Computed values

We ran r²SCAN+SOC on P replacing Sb (P(Sb)) in chalcopyrite ZnSiSb2 (1 out of 32) (remark: doubtful: it includes the strain energy of another functional's geometry) and found that its ΔE_sub is -0.35 eV. When the (001) surface of PdPS in P213 (14.5 Å film) is calculated with LDA, the D(E) averaged from about 0.2 eV below to about 0.2 eV above EF is 0.356 states/eV per atom.